{"formula": "α-cristobalite SiO2(101) with 4.9 Si-H per nm²", "case": "reaction Si-H* + Ru(PhEt)(Et-chd) → Si-Ru(Et-chd)(PhEt·H)* (Ru(PhEt)(Et-chd) = (1-ethyl-1,4-cyclohexadiene)(ethylbenzene)ruthenium), 1.63 nm² cell", "xc": "HSE06-D3(BJ)//r²SCAN+rVV10", "remark": "not checked against measurements; the path runs on past a lower product", "reaction energy from the separated reactants to the adsorbed products, with the surface annealed [eV]": 0.33}
{"formula": "bare TiN(100)", "case": "MoO2Cl2 adsorbed on a full inhibitor layer of 1,2-ethanedithiol (bound by ethanedithiol → C2H5S2* + ½ H2; 3.4 per nm²), less one molecule per cell,, 1.78 nm² cell", "xc": "r²SCAN+rVV10", "remark": "the reference layer relaxed to a lower form", "shortest distance from the molecule's Mo to an inhibitor's S [Å]": 2.55, "nearest-neighbour distance from the molecule's O to surface Ti [Å]": 1.92, "h(Mo) of the precursor above the uppermost heavy atom of the unperturbed layer [Å]": -0.8, "Bader charge of the adsorbate [e]": -1.35}
{"formula": "Ru(0001) (clean surface)", "case": "reaction TiBr4 → TiBr3* + Br* at a full inhibitor layer of aniline (bound by aniline → C6H6N* + ½ H2; 1.9 per nm²), less one molecule per cell,, at a gas pressure of 10 Pa, in a 1.57 nm² simulation cell", "xc": "transition-state theory on r²SCAN+rVV10", "remark": "not checked against measurements; from a constrained structure, not a true saddle; with estimated vibrations", "log10 of the reactive sticking coefficient at 400 °C": 0.0}
{"formula": "OH-covered wurtzite CoO(0001) (5.7 bridging OH/nm²) as a model for the native oxide on Co", "case": "MoO2Br2 adsorbed, 1.40 nm² supercell", "xc": "rev-vdW-DF2//r²SCAN+rVV10", "remark": "not checked against measurements; includes a rearrangement of the surface; this method nearly closes the oxide's gap", "energy change on adsorption of the intact molecule (negative if bound) [eV]": -2.76}
{"formula": "hydroxylated wurtzite ZnO(0001), with 5.6 bridging OH per nm²", "case": "reaction [C4H9S]* + HfCl4 → Cl* + [C4H9S]HfCl3* at a full inhibitor layer of butanethiol (bound by BuSH + OH* → C4H9S* + H2O; 5.5 per nm²), 1.44 nm² cell", "xc": "optB88-vdW//r²SCAN+rVV10", "remark": "not checked against measurements; the polar slab has an unscreened field; the top may be a constrained point on the way into the layer; the top of the way in, as none of the reaction's own was located", "saddle-point energy relative to the isolated reactants [eV]": 1.97}
{"formula": "Cu(111) (clean surface)", "case": "reaction Ta(NtBu)(NMe2)3 → C10H26N4Ta* + H* (by C-H scission; Ta(NtBu)(NMe2)3 = (tert-butylimido)tris(dimethylamido)tantalum) at a full inhibitor layer of aniline (bound by aniline → C6H6N* + ½ H2; 5.4 per nm²), less one molecule per cell,, at a gas pressure of 10 Pa, in a 1.48 nm² simulation cell", "xc": "transition-state theory on rev-vdW-DF2//r²SCAN+rVV10", "remark": "not checked against measurements; with estimated vibrations", "activation energy for reaction out of the adsorbed state from the Arrhenius equation at 250 °C [eV]": 1.91, "lg(k/s⁻¹) for the reaction starting from the adsorbed state, 250 °C": -7.3, "log10 of the reactive sticking coefficient at 250 °C": -22.2}
{"formula": "Mo(110) (clean surface)", "case": "reaction MoCl5 → MoCl4* + Cl* at a full inhibitor layer of FC6H4NH2 (bound by FC6H4NH2 → C6H5NF* + ½ H2; 2.6 per nm²), 1.54 nm² supercell", "xc": "rev-vdW-DF2//r²SCAN+rVV10", "remark": "not checked against measurements; from a constrained structure, not a true saddle; the inhibitors move aside, over an unknown barrier", "saddle-point energy relative to the isolated reactants [eV]": -1.88}
{"formula": "W(110) (clean surface)", "case": "reaction HfI4 → HfI3* + I* at a full inhibitor layer of aniline (bound by aniline → C6H6N* + ½ H2; 2.7 per nm²), less one molecule per cell,, at a gas pressure of 10 Pa, in a 1.48 nm² simulation cell", "xc": "transition-state theory on rev-vdW-DF2//r²SCAN+rVV10", "remark": "not checked against measurements; with estimated vibrations", "activation energy for reaction out of the adsorbed state from the Arrhenius equation at 250 °C [eV]": 0.69, "lg(k/s⁻¹) for the reaction starting from the adsorbed state, 250 °C": 6.5, "log10 of the reactive sticking coefficient at 250 °C": 0.0}
{"formula": "Si₀.₅Ge₀.₅(100)(2×1) at 1 ML H coverage (one H on each dimer atom)", "case": "B2H6 adsorbed, 1.22 nm² supercell", "xc": "transition-state theory on ωB97M-V//r²SCAN+rVV10", "remark": "not checked against measurements; one random arrangement of the alloy", "decadic logarithm of the molecular desorption rate constant in s⁻¹ at 150 °C": 12.3, "decadic logarithm of the molecular desorption rate constant in s⁻¹ at 250 °C": 12.7, "decadic logarithm of the molecular desorption rate constant in s⁻¹ at 350 °C": 13.0, "decadic logarithm of the molecular desorption rate constant in s⁻¹ at 450 °C": 13.1}
{"formula": "amorphous HfO₂ with 6.7 OH/nm²", "case": "HfI4 adsorbed on a full inhibitor layer of acetic acid (bound by AcOH + OH* → C2H3O2* + H2O; 6.7 per nm²), less one molecule per cell,, 1.19 nm² supercell", "xc": "ωB97M-V//r²SCAN+rVV10", "remark": "not checked against measurements; includes a rearrangement of the surface; one patch of a glass that a learned potential made", "energy change on adsorption of the intact molecule (negative if bound) [eV]": -1.97}
{"formula": "OH-terminated a-MoO₃ (4.1 OH/nm²) as a model for molybdenum native oxide", "case": "reaction Ru(tmm)(CO)3 → Ru(tmm)(CO)2* + CO (Ru(tmm)(CO)3 = tricarbonyl(trimethylenemethane)ruthenium) at a full inhibitor layer of ethanol (bound by EtOH + OH* → C2H5O* + H2O; 3.4 per nm²), at a gas pressure of 10 Pa, in a 1.46 nm² simulation cell", "xc": "transition-state theory on HSE06-D3(BJ)//r²SCAN+rVV10", "remark": "not checked against measurements; a structure isn't fully relaxed; from a constrained structure, not a true saddle; one patch of a glass that a learned potential made; with estimated vibrations", "log10 of the site-normalised net rate (s⁻¹) at 150 °C, parallel reactions not considered": -15.0, "log10 of the site-normalised net rate (s⁻¹) at 250 °C, parallel reactions not considered": -12.1, "log10 of the site-normalised net rate (s⁻¹) at 350 °C, parallel reactions not considered": -10.1}
{"formula": "Pt(111) (clean surface)", "case": "reaction Hf(NMe2)4 → C8H23HfN4* + H* (by C-H scission; Hf(NMe2)4 = tetrakis(dimethylamido)hafnium) at a full inhibitor layer of acetic acid (bound by AcOH → C2H3O2* + ½ H2; 7.2 per nm²), less one molecule per cell,, 1.67 nm² supercell", "xc": "rev-vdW-DF2//r²SCAN+rVV10", "remark": "not checked against measurements; from a constrained structure, not a true saddle", "saddle-point energy relative to the isolated reactants [eV]": 0.49, "surface reaction barrier starting from the adsorbed state [eV]": 1.61, "shift of the transition-state energy by the inhibitor, inhibited less uninhibited surface, each at its best site [eV]": 3.25}
{"formula": "amorphous WO3 with 4.1 OH per nm² (a model of tungsten's native oxide), carrying the product of Mo(PhEt)2 → Mo(PhEt)* + PhEt", "case": "reaction Mo(PhEt)* + H2 → MoH(PhEt)* + H* (with that H on an atom that held the fragment), 1.46 nm² supercell", "xc": "r²SCAN+rVV10", "remark": "one patch of a glass that a learned potential made; the path runs on past a lower product; the precursor's own reaction is doubtful", "d_H-O (new bond, product state) [Å]": 0.98, "d_Mo-H (new bond, product state) [Å]": 1.67}
{"formula": "hydrogen-terminated silicon (110) surface with one H atom on each topmost Si", "case": "reaction Si-H* + MoOCl4 → Si-Cl* + MoHOCl3, 1.25 nm² supercell", "xc": "HSE06-D3(BJ)//r²SCAN+rVV10", "remark": "not checked against measurements", "reaction energy to the fully separated products, referenced to the separated reactants [eV]": -0.41}
{"formula": "amorphous Al2O3 with 7.2 OH per nm², carrying the product of O-H* + MoO2Br2 → O-MoO2Br* + HBr", "case": "reaction MoO2Br* + H2 → MoHO2* + HBr, 1.11 nm² cell, gas at 10 Pa", "xc": "transition-state theory on r²SCAN+rVV10", "remark": "not checked against measurements; one patch of a glass that a learned potential made; the slab has a lower form", "log10 of the site-normalised net rate (s⁻¹) at 150 °C, parallel reactions not considered": -16.1, "log10 of the site-normalised net rate (s⁻¹) at 250 °C, parallel reactions not considered": -12.5, "log10 of the site-normalised net rate (s⁻¹) at 350 °C, parallel reactions not considered": -10.1, "log10 of the site-normalised net rate (s⁻¹) at 450 °C, parallel reactions not considered": -8.3}
{"formula": "Co(0001) (clean surface)", "case": "reaction C4H7O* + H2O → butanal + OH* at a full inhibitor layer of butanal (bound by butanal → C4H7O* + ½ H2; 6.1 per nm²), 1.47 nm² supercell", "xc": "rev-vdW-DF2//r²SCAN+rVV10", "remark": "r2SCAN+rVV10 missed its lab check on layers' densities and losses; a higher saddle may lie on the way", "saddle-point energy relative to the isolated reactants [eV]": 1.33, "largest local barrier along the path, from an on-path minimum [eV]": 0.75}